First-principles data

According to HSE06-D3(BJ)//r2SCAN+rVV10, the ligand transfer F* + In(CH3)3 → CH3* + InF(CH3)2, which hands CH3 to a top Zr atom (originally bonded to 5 F and 3 O) on fluorinated monoclinic ZrO₂(-111) surface at a F coverage of 18.0 nm⁻² (lateral cell area of 1.33 nm²) (remark: not checked against measurements; the starting site has a lower form; the surface is metastable, as it has a lower form) has an adsorption energy before reaction (negative if bound) of -0.69 eV, a reaction energy (from the separated reactants to the separated products) of 0.96 eV, a reaction energy (from the separated reactants to the adsorbed products, before desorption) of -0.40 eV and a desorption energy of the gaseous product of 1.36 eV.

According to optB88-vdW//rev-vdW-DF2, the reaction Al(CH3)3* → Al(CH3)2* + CH3* on Al-terminated Ni2Al3(10-11) (remark: the same calculation in rev-vdW-DF2 missed its lab check; the saddle has no imaginary mode on a rigid slab; the top lies below the separated reactants or products) has an activation barrier from the adsorbed reactant of -0.01 eV and an energy of the transition state relative to the gas-phase reactant of -1.19 eV.

According to PBEsol, the band of the bend of CH bonded to two C (mixed with the C-C stretch of CH bonded to two C; the highest in wavenumber of 9 such; one mode per cell) at the reacting site after the step O-H* + SiPh(OMe)3 → O-SiPh(OMe)2* + MeOH on hydroxyl-terminated α-Al₂O₃(0001) (15.3 μ-OH/nm²) (lateral cell size 1.4 nm²) (remark: not checked against measurements; the product may have lower forms; rough, from few k-points) has an infrared intensity (per cell, summed over both in-plane directions) of 1.5 km/mol.

At the RPBE//rev-vdW-DF2 level, the reaction O2* → 2 O* on Ru(0001) precovered with 3.1 Me-amd per nm² (1.59 nm² cell, Me-amd: N,N'-dimethylacetamidinate) (remark: any barrier to entering the layer is left out) shows an energy of the transition state relative to the gas-phase reactant of -1.41 eV.

According to PBEsol on HSE06 geometries, As on Ge's site next to a vacancy of O in rutile GeO2 (P42/mnm) (charge 0, spin 1/2, about Cs symmetry, nucleus: O with 2 Ge at 1.82 to 1.86 Å and 1 As at 1.99 Å, 4.59 Å from the atom with the most spin) (remark: this charge is never the stable one) has an isotropic ¹⁷O hyperfine coupling a of -28.8 MHz, an axial ¹⁷O hyperfine coupling b (A∥ = a + 2b) of -6.91 MHz, a quadrupole coupling eQVzz/h of ¹⁷O of 7.09 MHz and a net spin on the atom (in its Voronoi cell) of 0.043 electrons.

At the transition-state theory on RPBE//r2SCAN+rVV10 level, the reaction O-H* + In(EtCp) → O-In* + EtCpH (first ligand exchange) on hydroxylated In₂O₃ (bixbyite) (111), 3.4 bridging OH/nm^2 (1.78 nm² slab cell) (remark: r2SCAN+rVV10 missed its lab check on barriers; a higher saddle may lie on the way) shows a log10 of the rate constant of crossing the barrier in s⁻¹ (from the adsorbed state, 100 °C) of -7.0, a log10 of the rate constant of crossing the barrier in s⁻¹ (from the adsorbed state, 200 °C) of -2.8, a log10 of the rate constant of crossing the barrier in s⁻¹ (from the adsorbed state, 300 °C) of 0.0 and a log10 of the rate constant of crossing the barrier in s⁻¹ (from the adsorbed state, 400 °C) of 1.9.

At the PBEsol level, randomly distributed substitutional Mg on Ti sites in TiSi₂ (titanium disilicide) (Fddd) (19% of Ti sites, equivalent to 6.2 per 100 total lattice sites) shows a density of states at the Fermi level of 0.39 states/(eV atom).

According to r2SCAN+rVV10, the reaction W-O + H2 → W-H + H-O of one molecule with one W-O bond in vitreous WO₃ (transition state for attack on a representative 2.02 Å W–O bond, attacked W coordinated by 5 O, leaving O by 2 W at 170° to that bond) (remark: a learned potential made the glass; its cells are open ones, with large voids; reducing the cations instead may be far more favourable; the attacked bond doesn't fully break) has a Bader charge of the attacked W of 2.77 e, a Bader charge of the leaving O of -1.19 e, a Bader charge of the molecule's attacking H of -0.46 e and a Bader charge of the transferred H of 0.66 e.

At the r2SCAN+rVV10 level, the band of the O-C stretch of CH3 bonded to O (mixed with the bend of OH bonded to Hf and Si; the lower in wavenumber of 2 such; one mode per cell) at the reacting site after the step O-Hf(OMe)3* + H2S → O-Hf(OMe)2(SH)* + MeOH (earlier: Hf(OMe)4 monomer binds at O-H and loses OMe as MeOH) on α-cristobalite SiO2(101) with 4.9 single silanols per nm² (1.6 nm² cell) (remark: the product may have lower forms) shows a mean length of the stretching bonds of 1.417 Å, a Cartesian force constant between the bond's two atoms (along the bond) of 20.8 eV/Å² and a share of the named motion in the band of 60 %.

According to RPBE//rev-vdW-DF2, atomic F adsorbed on Si-terminated tetragonal WSi2(112) precovered with 4.8 O per nm² (1.24 nm² cell) (remark: the same calculation in rev-vdW-DF2 missed its lab check on clean surfaces; the surface itself rearranges) has an adsorption energy (negative if bound) of -5.35 eV and a change in adsorption energy from the clean surface (positive if weaker) of -0.08 eV.

According to PBE0-D3(BJ)//ωB97X-D3(BJ), the gas-phase ion-pair formation e⁻ + Co(NH2)(cod) → Co(NH2)⁻ + cod⁺ + e⁻ (cod: 1,5-cyclooctadiene) (remark: not checked against measurements) has a thermochemical threshold energy at 0 K of 9.48 eV.

According to HSE06 (relaxed in HSE06), interstitial F in amorphous In-Zn oxide (In:Zn = 1:5) (mean over sites) (remark: a learned potential made the glass; not checked against measurements; a lower hop is often missed; one hop doesn't show how mobile it is) has a lowest single-hop barrier (charge -1, F moves to another place) of 0.97 eV.

According to harmonic transition-state theory on RPBE//rev-vdW-DF2, the dissociation of adsorbed AlH₃(N(CH₃)₃) into adsorbed AlH₃ and adsorbed N(CH₃)₃ on Pt(111) (remark: the path may rise further; it probably has a faster way to split; only an estimate, as no saddle converged; further bonds break past the saddle; the reactant is unbound in this method, so this means little) has a log10 of the forward rate constant in s⁻¹ (200 °C) of 8.0, a log10 of the forward rate constant in s⁻¹ (300 °C) of 8.7 and a log10 of the forward rate constant in s⁻¹ (400 °C) of 9.3.

According to HSE06-D3(BJ)//r2SCAN+rVV10, the etch step (*Si)SiBr3 + Br(g) → *Si• + SiBr4(g) (Br• breaking the last Si-Si back bond; once the site has reacted with 2 HBr) on Si(100)-(2×1) passivated with one H per dimer atom (two per dimer) (lateral cell area of 1.18 nm²) (remark: this method missed its lab check on barriers; a barrierless path may exist; its electronic state is in doubt; semilocal DFT tends to lower or remove radicals' barriers; the path was followed in a higher electronic state; without the halogen atom's spin-orbit coupling) has a transition-state energy (relative to the separated reactants) of 0.47 eV.

According to r2SCAN+rVV10, the reaction Pt(MeCp)Me3 → Pt(MeCp)Me2* + Me* (dissociative adsorption) on bare Al(111) facet (1.10 nm² slab cell) has a Pt-C distance at the transition state (a bond that the reaction breaks) of 2.92 Å and a lower bound on the transition state's imaginary frequency of 78 cm-1.

At the ωB97X-D3(BJ) level, gas-phase ligand exchange between Ga(CH₃)F₂ and Al(CH₃)₃ to form Ga(CH₃)₂F and Al(CH₃)₂F shows a Ga-C distance (new bond in the first product) of 1.95 Å, a Ga-C Mayer bond order (new bond in the first product) of 1.07, a Hirshfeld charge on the Ga in the first product of 0.59 e, a Al-F distance (new bond in the second product) of 1.67 Å, a Al-F Mayer bond order (new bond in the second product) of 1.06 and a Hirshfeld charge on the Al in the second product of 0.65 e.

According to B3LYP-D4/C-PCM with 12 explicit outer waters, [AsO(C₂O₄)(OH)]2− in water (trigonal pyramidal, singlet, ligand bound by 1 carboxyl O; ligand, in any protonation state: oxalate) has a mean bond length from As to the ligand's carboxyl O of 1.999 Å, a mean bond length from As to oxo of 1.707 Å, a mean bond length from As to hydroxide of 1.846 Å, a number of hydrogen bonds donated to the outer waters of 1 and a number of hydrogen bonds accepted from the outer waters of 9.

According to transition-state theory on r2SCAN+rVV10, the reaction Si-H + H2S → Si-SH + H2 of one molecule with one Si-H bond in hydrogenated amorphous silicon, with 10% H (modelled as H12Si108) (at one 1.49 Å bond picked as typical, with the attacked Si bonded to 1 H and 3 Si, and the leaving H to 1 Si) (remark: not checked against measurements; a learned potential made the glass; other bonds change too; includes the molecule's move from another atom, where it may react more easily; no tunnelling or back reaction) has a log10 of the prefactor in s⁻¹ (including the zero-point term, 25 °C) of 14.0, a log10 of the rate constant in s⁻¹ (once the molecule is beside the bond, 400 °C) of 9.6, a log10 of the prefactor in s⁻¹ (including the zero-point term, 400 °C) of 13.6, a log10 of the rate constant in s⁻¹ (once the molecule is beside the bond, 900 °C) of 11.2 and a log10 of the prefactor in s⁻¹ (including the zero-point term, 900 °C) of 13.5.

According to rev-vdW-DF2//r2SCAN+rVV10, the etch step (*C)2(*CH)CH + OH(g) → (*C)2(*CH)C• + H2O(g) (OH• taking H) on hydrogen-terminated diamond(100) (2×1), a single H on every dimer atom (lateral cell area of 1.01 nm²) (remark: r2SCAN+rVV10 missed its lab check on barriers; no saddle was found; semilocal DFT tends to lower or remove radicals' barriers; the barrier from the intact adsorbed state is unknown) has an overall barrier (largest rise from any state to a later one, desorption included) of 0.35 eV.

According to HSE06 on r2SCAN geometries, an O atom (bonded to 3 In at 2.08 to 2.12 Å) in amorphous In-Ga-Zn oxide (In:Ga:Zn = 4:1:1) (defect-free, quenched sample 7) (remark: such values missed their lab check; a learned potential made the glass) has a quadrupole coupling C_Q of ¹⁷O of 5.93 MHz.

According to r2SCAN ΔSCF on HSE06 geometries, an O atom (bonded to 2 Si at 1.59 to 1.65 Å with an angle of 168°; 3.1 Å from the defect's centre; 1.0 Å into the Si from the interface) at a Si dangling bond (backed by three Si, a model of the Pb1 centre) with added O (charge +1; 0.8 Å into the Si from the interface) in a stack of SiO₂ film on the Si(001) substrate (remark: atoms' shifts narrowly missed their lab check; one small model of the interface; the defect has rebonded away from its first site; a final state kept from drawing electrons into an empty level; includes this model's interface dipole) has a core-level O 1s binding-energy shift (relative to the mean line inside the amorphous SiO2 without the defect) of -0.85 eV.

According to RPBE on r2SCAN geometries, Mn migration by the vacancy mechanism in PtAl2 (Fm-3m) (on Al's site, paired with a vacancy of Al, rich limits set by the pure elements or spontaneous vacancies, ignoring other compounds) (remark: the same calculation in r2SCAN missed its lab check; diffusion in real samples may be far faster) has an activation energy of diffusion with equilibrium vacancies (Pt-rich) of 1.69 eV and an activation energy of diffusion with equilibrium vacancies (Al-rich) of 3.01 eV.

At the r2SCAN on HSE06 geometries level, a pair made of a Na substitutional on Mg and a Ti substitutional on Mg (NaMg–TiMg) in B1 magnesium oxide (charge 0, spin 1/2, about Cs symmetry, nucleus: O with 4 Mg at 2.02 to 2.15 Å, 1 Ti at 2.05 Å and 1 Na at 2.23 Å, 2.05 Å from the atom with the most spin) shows a quadrupole coupling eQVzz/h of ¹⁷O of -1.18 MHz and a net spin on the atom (in its Voronoi cell) of 0.026 electrons.

According to r2SCAN+rVV10, one He atom in vitreous SnO₂ (at one cell's bottleneck, in a ring of 4 Sn and 4 O atoms, centred 1.56 Å from the nearest atom of the undisturbed glass, closest contacts He to O 1.96 Å and He to O 1.98 Å) (remark: a learned potential made the glass) has a length of the hop over the barrier of 4.6 Å, a largest net move of an atom of the glass in the hop over the barrier of 0.3 Å, a barrier of that single hop from its shallower side (at coarser settings) of 0.75 eV and a barrier of that single hop from its deeper side (at coarser settings) of 1.36 eV.